First-principles data

We ran PBE on the (110) surface of Au (Im-3m) (11.7 Å film) and found that its DOS near E_F (about ±0.2 eV) is 0.314 states/eV per atom.
We ran PBE on Cr substituting for Ru (site 1 of 3) in Ru3IrO8 (Pmmm) (1 in 6) and found that its DOS near E_F (about ±0.4 eV) is 0.688 states/eV per atom, its total spin magnetic moment of the cell is 0.001 μB and its max. atomic spin moment m_s is 0.001 μB.
When Mo substituting for Hf in HfRh3 (Pm-3m) (1 in 8) is calculated with PBEsol, the DOS near E_F (about ±0.4 eV) is 0.834 states/eV per atom.
When RuCo2 (C2/m, no. 12) is calculated with SevenNet-l3i5 (machine-learned potential), the volume is 12.1 A^3/atom.
When the (110) surface of SnGe (F-43m) (10.8 Å film, hydrogen-capped) is calculated with HSE06, the valence band maximum below the vacuum level is 4.75 eV.
When a neutral sodium antisite on the tellurium site (Na(Te)) in antifluorite disodium telluride (24 atoms per supercell) is calculated with PBE, the total spin magnetic moment of the cell is 0.933 μB and the max. atomic spin moment m_s is 0.285 μB.
When a neutral Se vacancy (site 6 of 6) in WZr3S2Se6 (P3m1) (36-atom cell, from the pure elements) is calculated with LDA (remark: doubtful: it includes the strain energy of another functional's geometry), the E_form is 2.41 eV.
When a neutral yttrium antisite on the scandium site (Y(Sc)) (site 2 of 2) in Sc2YInAl2N6 (P1, no. 1) (36 atoms per supercell) is calculated with r²SCAN+D3(BJ), the computed max. energy gap near E_F is 2.880 eV and the computed energy gap between occupied and unoccupied states is 2.880 eV.
When Al5As4Sb (Cm, no. 8) is calculated with HSE06@PBE, the computed max. energy gap near E_F is 1.283 eV and the computed energy gap between occupied and unoccupied states is 1.283 eV.
When a nanosheet of lead monoxide (PbO) (Pmn21, no. 31) (2 ML) is calculated with r²SCAN+D3(BJ), the electron band mass is 0.30 mₑ.
When the neutral oxygen vacancy (V(O)) in a sheet of anhydrous lithium hydroxide (LiOH) (24 atoms per supercell) is calculated with PBE+D3(BJ) (remark: doubtful), the computed max. energy gap near E_F is 4.126 eV and the computed energy gap between occupied and unoccupied states is 4.126 eV.
We ran HSEsol on a nanosheet of Sc4SeTe2S3 and found that its computed band gap is 0.00 eV.
We ran LDA+U on a nanosheet of InCr3O4Cl4 (Pmm2, no. 25) (2 ML) and found that its net spin moment is 0.75 μB/atom.
When a substitutional copper impurity at the cadmium site (Cu(Cd)) (3-fold site) in Cd2AsCl (P3m1, no. 156) (12.5% Cu-doped, at a (0001) biaxial strain of -1.2% (ordered structure's axes)) is calculated with PBE, the lattice parameter along the a axis is 4.454 angstrom, the c-axis length is 7.171 angstrom, the average bond length at the dopant site (3 nearest neighbors) is 2.373 angstrom and the volume change per atom is 0.016 %.
When the Li2HfN2(10-11) surface (P-3m1, no. 164) (t_film = 5.0 Å) is calculated with PW91, the valence band maximum below the vacuum level is 2.54 eV.
When Zr substituting for Ti in L12 TiPd3 (Pm-3m) (1 in 8) is calculated with PBEsol, the DOS near E_F (about ±0.4 eV) is 0.345 states/eV per atom.